When GaCl3 (triclinic, P-1) at ambient pressure is measured, the density is 2.47 g/cm³. According to r2SCAN+D3(BJ), GaCl3 (P-1) (at 2 GPa) has a density of 3.111 g/cm3, a mean NN distance of 2.145 Å, a min. Ga–1NN distance of 2.100 Å, a maximum distance from Ga to its first-shell neighbors of 2.352 Å and a volumetric strain of -17.54 %. According to r2SCAN meta-GGA, the strontium tin telluride Sr2SnTe5 (Cm) (remark: doubtful) has a density of 5.316 g/cm3, a cell length b of 11.62 Å and an average distance from the Sr site to its 8 nearest neighbors of 3.618 Å. At the r2SCAN meta-GGA level, Al2Ga2NSb3 (C2) shows a density of 5.145 g/cm3, a mean NN distance of 2.228 Å, a lattice parameter a of 12.55 Å, a cell length b of 5.749 Å, a lattice parameter c of 5.761 Å and a β angle of the conventional unit cell of 117.2 deg. According to r2SCAN+D3(BJ), C5H10N10S2 (P-1) has a density of 1.437 g/cm3, a mean NN distance of 1.167 Å, a lattice parameter a of 7.514 Å, a lattice parameter c of 10.92 Å and an average first-shell bond length around the S site of 1.669 Å. According to DFT (PBEsol), KSbTe2 (R3m) has a density of 4.950 g/cm3, a mean NN distance of 3.179 Å, a lattice parameter a of 4.414 Å, a lattice parameter c of 24.82 Å and an average distance from the K site to its 6 nearest neighbors of 3.516 Å. According to r2SCAN+D3(BJ), V3ZrS5Te3 (P3m1) has a density of 5.136 g/cm3, a mean NN distance of 2.506 Å, a lattice parameter a of 3.381 Å, a lattice parameter c of 25.71 Å and an average distance from the V site to its 6 nearest neighbors of 2.493 Å. According to r2SCAN meta-GGA, the strontium vanadium selenide Sr2VSe4 (I4/mmm) has a density of 4.856 g/cm3, a mean NN distance of 2.659 Å, a lattice parameter a of 4.764 Å, a lattice parameter c of 16.33 Å and an average first-shell bond length around the Se site of 2.485 Å. At the HSE06+D3 level, C2H8Cl2N4Te2Zn (P-1) shows a density of 2.589 g/cm3, a mean NN distance of 1.359 Å, a lattice parameter a of 7.507 Å, a cell length b of 7.653 Å, a lattice parameter c of 12.58 Å and an average first-shell bond length around the Te site of 2.107 Å. At the r2SCAN meta-GGA level, the Pd-Cu-Sn compound Pd2CuSn4 (C2/m) shows a density of 8.537 g/cm3, a mean NN distance of 2.688 Å, a lattice parameter a of 12.93 Å, a cell length b of 3.940 Å, a lattice parameter c of 6.650 Å and a β angle of the conventional unit cell of 120.4 deg. At the r2SCAN meta-GGA level, the Ti-W-Pt-Cu compound TiWPtCu (Pm) shows a density of 13.79 g/cm3, a mean NN distance of 2.634 Å, a lattice parameter a of 5.772 Å, a cell length b of 3.410 Å, a lattice parameter c of 5.999 Å and a β angle of the conventional unit cell of 90.28 deg. At the r2SCAN meta-GGA level, ScYCS (P63mc) shows a density of 4.279 g/cm3, a mean NN distance of 2.489 Å, a lattice parameter a of 3.583 Å, a lattice parameter c of 12.42 Å and an average distance from the S site to its 6 nearest neighbors of 2.759 Å. When Si (Si-III (gamma), cubic, Ia-3) is measured, the density is 2.559 g/cm³ (metastable, after pressure release). At the r2SCAN meta-GGA level, Si (Ia-3) (+2.4% uniaxial strain along [001]) shows a density of 2.499 g/cm3, a mean NN distance of 2.323 Å, a min. Si–1NN distance of 2.323 Å, a maximum distance from Si to its first-shell neighbors of 2.423 Å and a ⟨ε⊥⟩ of -0.382 %. At the r2SCAN meta-GGA level, the W-Pt compound WPt3 (Pm-3n) shows a density of 20.41 g/cm3, a mean NN distance of 2.575 Å, a lattice parameter a of 5.002 Å and an average distance from the Pt site to its 14 nearest neighbors of 2.906 Å. According to DFT (PBEsol), Cr2MoNb2N5 (P1) has a density of 7.907 g/cm3, a mean NN distance of 2.037 Å, a lattice parameter a of 5.203 Å, a cell length b of 5.984 Å, a lattice parameter c of 6.688 Å and an average distance from the Mo site to its 6 nearest neighbors of 2.173 Å. According to DFT (PBEsol), Cu2PbBaSe2F2 (P4mm) has a density of 7.395 g/cm3, a mean NN distance of 2.529 Å, a lattice parameter a of 4.098 Å, a lattice parameter c of 8.925 Å and an average distance from the Pb site to its 4 nearest neighbors of 2.564 Å. At the r2SCAN+rVV10 level, Ti2MoSeTe5 (Cm) shows a density of 6.443 g/cm3, a mean NN distance of 2.653 Å, a lattice parameter a of 6.288 Å, a cell length b of 10.90 Å, a lattice parameter c of 7.119 Å and a β angle of the conventional unit cell of 106.3 deg. At the r2SCAN meta-GGA level, the tin lead oxide SnPb2O4 (Pmc21) shows a density of 7.736 g/cm3, a mean NN distance of 2.158 Å, a lattice parameter a of 6.588 Å, a cell length b of 8.827 Å, a lattice parameter c of 8.815 Å and an average distance from the Sn site to its 3 nearest neighbors of 2.124 Å. At the r2SCAN meta-GGA level, the lutetium aluminum oxide Lu6Al2O (Fm-3m) shows a density of 9.342 g/cm3, a mean NN distance of 2.530 Å, a lattice parameter a of 9.268 Å and an average distance from the Al site to its 12 nearest neighbors of 3.277 Å. At the HSE06 hybrid DFT level, the yttrium lutetium aluminum oxide YLuAl2O6 (P-3m1) shows a density of 5.953 g/cm3, a mean NN distance of 1.926 Å, a lattice parameter a of 3.419 Å, a lattice parameter c of 11.40 Å and an average distance from the Al site to its 5 nearest neighbors of 1.908 Å. At the r2SCAN meta-GGA level, In5P2BiSb2 (R3m) shows a density of 5.676 g/cm3, a mean NN distance of 2.694 Å, a lattice parameter a of 4.474 Å, a lattice parameter c of 55.10 Å and an average first-shell bond length around the In site of 2.743 Å. At the DFT (PBEsol) level, the V-Zn compound V3Zn (Pm-3m) (ferromagnetic (111) sheets with alternating magnetization) shows a density of 6.919 g/cm3 and a mean NN distance of 2.646 Å. According to DFT (PBEsol), the cadmium iron germanide Cd2Fe3Ge (R-3m) has a density of 8.976 g/cm3, a mean NN distance of 2.571 Å, a lattice parameter a of 5.054 Å, a lattice parameter c of 11.67 Å and an average distance from the Cd site to its 16 nearest neighbors of 2.939 Å. According to r2SCAN meta-GGA, the scandium indium silver selenide Sc2InAgSe4 (P2/m) has a density of 5.504 g/cm3, a mean NN distance of 2.796 Å, a lattice parameter a of 6.783 Å, a cell length b of 3.907 Å, a lattice parameter c of 7.512 Å and a β angle of the conventional unit cell of 107.7 deg. At the DFT (PBEsol) level, Ti4MoSe8 (C2/m) shows a density of 5.947 g/cm3, a mean NN distance of 2.522 Å, a lattice parameter a of 11.87 Å, a cell length b of 7.080 Å, a lattice parameter c of 8.473 Å and a β angle of the conventional unit cell of 133.9 deg. At the HSE06 hybrid DFT level, the barium bismuth zirconium oxide BaBi2ZrO6 (R3) shows a density of 7.446 g/cm3, a mean NN distance of 2.183 Å, a lattice parameter a of 6.101 Å, a lattice parameter c of 15.41 Å and an average distance from the Ba site to its 6 nearest neighbors of 2.683 Å. According to r2SCAN meta-GGA, the W-Pt compound W3Pt (Pm-3n) ((001) biaxial strain, ε = -1%) has a density of 19.96 g/cm3, a mean NN distance of 2.563 Å, a min. Pt–1NN distance of 2.776 Å, a maximum distance from Pt to its first-shell neighbors of 2.809 Å and an ε⊥ (normal to the (001) plane) of 0.574 %. When Rb2UO4 (I4/mmm) is measured, a = 4.345, c = 13.83 Å (K2MgF4 type). At the HSE06 hybrid DFT level, the rubidium uranium oxide Rb2UO4 (I4/mmm) shows a density of 5.906 g/cm3, a mean NN distance of 2.282 Å, a lattice parameter a of 4.368 Å, a lattice parameter c of 13.94 Å and an average first-shell bond length around the Rb site of 2.959 Å. According to r2SCAN+rVV10, MgSn2I6 (C2/m) has a density of 4.834 g/cm3, a mean NN distance of 3.029 Å, a lattice parameter a of 18.80 Å, a cell length b of 4.347 Å, a lattice parameter c of 8.779 Å and a β angle of the conventional unit cell of 101.5 deg. According to r2SCAN meta-GGA, the ruthenium oxide Ru2O3 (C2/m) has a density of 7.721 g/cm3, a mean NN distance of 1.971 Å, a lattice parameter a of 10.40 Å, a cell length b of 3.118 Å, a lattice parameter c of 6.805 Å and a β angle of the conventional unit cell of 102.8 deg. At the DFT (PBEsol) level, Gd3O2F4 (I4/mmm) shows a density of 8.181 g/cm3, a mean NN distance of 2.243 Å, a lattice parameter a of 3.599 Å, a lattice parameter c of 18.17 Å and an average distance from the O site to its 9 nearest neighbors of 2.666 Å. At the HSE06+D3 level, C12H12N2O2 (P-1) (under 3 GPa) shows a density of 1.613 g/cm3, a mean NN distance of 1.145 Å and an average first-shell bond length around the O site of 1.250 Å. According to DFT (PBEsol), the Ca-Pd-Al compound Ca2Pd2Al (Fdd2) has a density of 4.963 g/cm3, a mean NN distance of 2.707 Å, a lattice parameter a of 9.914 Å, a cell length b of 15.19 Å, a lattice parameter c of 5.687 Å and an average distance from the Ca site to its 15 nearest neighbors of 3.357 Å.